Simulation summary

With RPBE on r²SCAN geometries, we obtain for Zr on Ti's site in amorphous TiN (mean over sites) (remark: not checked against measurements; a learned potential made the glass; sites were chosen for an easy hop of the host's atom) an impurity–vacancy binding energy with a neighboring V_Ti (positive values mean attraction) of 0.15 eV, a migration barrier into a neighboring Ti vacancy of 1.39 eV and a ΔQ relative to Ti self-diffusion (ΔEm − Eb, vacancy mechanism, Eb > 0 for attraction) of 0.07 eV. With r²SCAN-D4//ωB97X-D3(BJ), we obtain for the electron-attachment-induced cleavage of vapor-phase Ta(SiH3)Cl4 into neutral Ta(SiH3)Cl3 and the atomic chlorine anion (remark: not checked against measurements) a 0 K thermochemical threshold energy of 0.41 eV. With PBEsol + Boltzmann transport, we obtain for ReAl6 (Cmcm) (remark: the same calculation in r2SCAN missed its lab check) an electrical resistivity due to phonon scattering at 373 K, current along a of 104 micro-ohm cm, a ρph along the b axis at 373 K of 48.6 micro-ohm cm, an electrical resistivity due to phonon scattering at 373 K, current along c of 51.6 micro-ohm cm and an orientationally averaged phonon-limited resistivity at 373 K of 60.5 micro-ohm cm. With binary-encounter-Bethe (BEB) theory on Hartree-Fock orbitals with an ωB97M-V threshold, we obtain for gaseous Hf(NMe2)4 (name: tetrakis(dimethylamido)hafnium (TDMAH)) (remark: not checked against measurements; Hartree-Fock's electronic state may differ from DFT's) a total ionization cross section at an incident electron energy of 8 eV of 0.178 Å², a total ionization cross section at an incident electron energy of 10 eV of 1.24 Å², a total ionization cross section at an incident electron energy of 12 eV of 2.61 Å², a total ionization cross section at an incident electron energy of 15 eV of 5.56 Å², a total ionization cross section at an incident electron energy of 20 eV of 12.9 Å² and a total ionization cross section at an incident electron energy of 30 eV of 24.0 Å². Calculations on an O atom (bonded to 1 In, 1 Ga and 2 Zn; 2.90 Å from the defect) at interstitial H (charge -1; as H on metal; nearest metals Zn at 1.7 Å, In at 1.9 Å, In at 2.6 Å, Zn at 2.7 Å and In at 3.0 Å) in amorphous In-Ga-Zn oxide (In:Ga:Zn = 2:1:1) with HSE06 on r²SCAN geometries (remark: such values missed their lab check; a learned potential made the glass; usually not the lowest form at this charge) yield a ¹⁷O NMR quadrupolar coupling parameter C_Q of 4.01 MHz. Calculations on the reaction Si-H* + Si3H8 → Si-SiH2(SiH3)* + SiH4 on Si(100)-(2×1), with one H on each dimer atom (1.18 nm² cell, gas at 10 Pa) with transition-state theory on rev-vdW-DF2//r²SCAN+rVV10 (remark: this method missed its lab check on sticking probabilities; with estimated vibrations) yield a log10 of the rate constant from the adsorbed state in s⁻¹ at 250 °C of -8.5. Calculations on the reaction pyridine → C5H4N* + H* (by C-H scission) on Cu2O(100) with 5.6 bridging OH per nm² (a model of copper's native oxide) (1.43 nm² cell) with r²SCAN+rVV10 yield a dTS(H–O) of the bond formed in the reaction of 1.29 Å, a dTS(C–Cu) of the bond formed in the reaction of 1.95 Å, a C–H separation at the saddle point for the bond that breaks of 1.36 Å, a lower limit on the imaginary-mode wavenumber at the TS of 946 cm⁻¹ and a ZPE correction to the transition-state energy, relative to the separated reactants of -0.16 eV. Calculations on interstitial H in amorphous InGaZnO4 of low density (5.53 g/cm³) (mean over sites) with r2SCAN (remark: a learned potential made the glass; not checked against measurements; the RPA puts such levels lower in energy) yield an E_CBM − ε(+1/-1) (hydride only for q = -1) of -0.87 eV. With r²SCAN with HSE06 band edges + a hydrogenic model with r²SCAN's band mass, we obtain for a sulfur substitutional on nitrogen (SN) in hexagonal GaN (remark: the host's gap may be too narrow; this method missed its lab check) a transition level ε(+1/0) measured from the VBM of 3.19 eV and a transition level ε(+1/0) measured down from the CBM of 0.03 eV. As measured, GaN (P63mc) has a defect level below the conduction band of 48 meV (for S, donor, S-implanted and annealed, uncertainty 10 meV, temperature-dependent Hall) and a defect level below the conduction band of 48 meV (for S, donor, ion-implanted). With ωB97M-V//ωB97X-D3(BJ), we obtain for gaseous 4-NCC6H4NH2 (name: 4-aminobenzonitrile) (remark: more diffuse functions might bind the anion more; the ion is at best metastable) a contribution of carbon 2p atomic orbitals to the molecular orbital holding the excess electron in the relaxed anion of 80 %, a contribution of nitrogen 2p atomic orbitals to the molecular orbital holding the excess electron in the relaxed anion of 12 %, a portion of the geometry-optimised anion's extra-electron orbital falling outside the shells occupied in the free atoms of 5 % and a √⟨r²⟩ of the excess-electron orbital at the anion's equilibrium structure of 2.5 Å. With optB88-vdW//r²SCAN+rVV10, we obtain for the reaction Ge-H* + SiH3Cl → Ge-Cl* + SiH4 on dimerized Ge(100)-(2×1) surface saturated with one H atom per dimer atom (1.28 nm² cell) (remark: r2SCAN+rVV10 missed its lab check on barriers; a lower path may exist) a surface reaction barrier starting from the adsorbed state of 1.38 eV and an ETS − E(separated reactants) of 1.05 eV. Calculations on an isolated pair of neutral Ga and Nb atoms (lowest electronic state found, classical scattering by the repulsive part of the potential, by centre-of-mass energy) with scalar-relativistic CCSD(T) (remark: not checked against measurements; less sure, as one determinant describes the pair poorly) yield a momentum-transport cross section for collisions at 100 eV of 4.26 Å², a momentum-transport cross section for collisions at 300 eV of 2.62 Å² and a momentum-transport cross section for collisions at 1000 eV of 1.43 Å². Calculations on an ordered monolayer of the alkyne C10H18 (R-C≡CH → RCC* + ½ H2, R = octyl) on pristine Mo(110) (4.09 molecules per nm², 2 per cell) with rev-vdW-DF2 (remark: this kind of calculation missed its lab check) yield a SAM thickness (uncoated surface's top atom to molecules' top atom, H atoms excluded) of 9.6 Å. With r2SCAN, we obtain for PtCaSi (Pnma) (r2SCAN structure, axes b < a < c) a ballistic-limit conductance per cross-sectional area, current crossing the (111) plane of 0.508 ×10¹⁵ S/m². Calculations on the etch reaction CoCl2(s) + CH3CN(g) → CoCl2(CH3CN)(g) of bulk solid CoCl2 (R-3m) with RPBE//r²SCAN+rVV10 (remark: only r2SCAN+rVV10 has a lab check's verdict) yield a ΔE_overall per atom removed of 0.05 eV. Calculations on the gas-phase dissociative electron attachment e⁻ + GeH2(SMe2) → GeH(SMe2) + H⁻ with B2GP-PLYP-D3(BJ)//ωB97X-D3(BJ) (remark: not checked against measurements) yield a 0 K thermochemical threshold energy of 2.38 eV. With rev-vdW-DF2, we obtain for the dissociation of adsorbed CH2 into adsorbed CH and adsorbed H on the Ru/Si-terminated (110) surface of CsCl-type RuSi (remark: this method missed its lab check) a transition-state energy relative to the adsorbed reactant of 0.24 eV. Calculations on one CO2 molecule in a-SiO2 with a low mass density (at one cell's bottleneck, in a ring of 9 Si and 9 O atoms, centred 2.83 Å from the nearest atom of the undisturbed glass, closest contact C to O 2.89 Å) with r²SCAN+rVV10 (remark: not checked against measurements; the glass is a bond-switching model) yield a bottleneck energy of the easiest permeation path through the glass, relative to the permeant in vacuum of -0.27 eV, an overall diffusion barrier along the optimal minimum-energy path (MEP) through the glass, referenced to the lowest-energy site of 0.18 eV and a ZPVE contribution to the permeation energy barrier of 0.03 eV. Calculations on an O atom (bonded to 3 In; 2.95 Å from the defect) at an O vacancy holding one H (charge -1; as H on metal; the missing O was bonded to 3 In; nearest metals In at 1.7 Å, In at 1.9 Å, In at 2.4 Å, Ga at 3.4 Å and In at 3.4 Å) in amorphous indium gallium oxide with an atomic In:Ga ratio of 1:1 with r2SCAN (remark: such values missed their lab check; a learned potential made the glass; metals trap two of the electrons, and in HSE06 such forms are almost never as stable as charge +1) yield a ¹⁷O NMR quadrupolar coupling parameter C_Q of 3.72 MHz and a η (EFG) of 0.41. With r2SCAN, we obtain for H bound to the N vacancy in Ti2CN (I4_1/amd) (H next to 6 Ti) a d_min(H-Ti) of 2.25 Å and an off-center displacement of H from the vacancy at the nearest ideal N site of 0.00 Å. Calculations on bis(cyclopentadienyl)dihydridomolybdenum adsorbed on a full inhibitor layer of bis(dimethylamino)dimethylsilane (bound by SiMe2(NMe2)2 → SiC4H12N* + C2H6N*; 1.1 per nm²) on bare TiN(100) surface (1.78 nm² cell) with transition-state theory on r²SCAN+rVV10 (remark: not checked against measurements; its electronic state is in doubt; with estimated vibrations) yield an Arrhenius activation energy for molecular desorption (250 °C) of 0.60 eV, a log10 of the frequency factor for molecular desorption in s⁻¹ at 250 °C of 17.0, a common logarithm of k_des in s⁻¹ for the molecularly adsorbed species leaving intact at 150 °C of 9.9, a common logarithm of k_des in s⁻¹ for the molecularly adsorbed species leaving intact at 250 °C of 11.3 and a common logarithm of k_des in s⁻¹ for the molecularly adsorbed species leaving intact at 350 °C of 12.2. With transition-state theory on optB88-vdW//r²SCAN+rVV10, we obtain for the reaction O-H* + HfCp(OMe)3 → O-Hf(C5H5)(OMe)2* + MeOH (HfCp(OMe)3 = (cyclopentadienyl)trimethoxohafnium) on amorphous Al2O3 with 7.2 OH/nm² (1.11 nm² cell, gas at 10 Pa) (remark: r2SCAN+rVV10 missed its lab check on sticking probabilities; a lower path may exist; one patch of a glass that a learned potential made; the slab has a lower form) an Arrhenius activation energy at 250 °C, relative to the adsorbed state of 0.10 eV, a log10 of the rate constant from the adsorbed state in s⁻¹ at 250 °C of 10.7, a log10(k_rev/s⁻¹) at 250 °C of 11.7 and a log10 of the reaction probability per surface collision at 250 °C of 0.0. Calculations on the Al-doped (10-12)[1-210] symmetric tilt grain boundary in hcp Ru (substituting for Ru, 2.92 solute atoms per nm²) with r²SCAN + Landauer transport (remark: this method missed its lab check on pure metals' clean boundaries; may not be converged) yield a change in specific resistance relative to the clean grain boundary of 0.039 fΩ m², an areal resistance of 0.583 fΩ m², an average electron reflection coefficient of 50.4 % and an areal Landauer conductance of 0.8631 ×10¹⁵ S/m². Calculations on interstitial O in monoclinic HfO2 (P21/c) (charge -1, spin 1/2, about C1 symmetry, nucleus: Hf with 8 O at 2.06 to 2.31 Å, 2.1 Å from the atom with the most spin) with HSE06 (remark: this charge is never the stable one; the isotropic part lacks core polarization) yield an isotropic hyperfine coupling constant of ¹⁷⁷Hf of -26.8 MHz and a ¹⁷⁷Hf anisotropic hyperfine parameter b (A∥ = a + 2b) of -0.59 MHz.